{"compound": "B20 manganese silicide", "space_group": "P213", "system": "(001) slab, 6.7 Å thin film", "method": "DFT-PBEsol", "surface energy σ [J/m²]": 2.47}